{"formula": "the gas-phase protolysis Ta(NH2)F4 + NH3 → Ta(NH2)2F3 + HF", "xc": "ωB97X-D3(BJ)", "Ta-F distance (reacting bond in the first reactant) [Å]": 1.88, "Ta-F Mayer bond order (reacting bond in the first reactant)": 1.00, "Hirshfeld charge on the Ta in the first reactant [e]": 0.95, "H-N distance (reacting bond in the second reactant) [Å]": 1.01, "H-N Mayer bond order (reacting bond in the second reactant)": 1.00}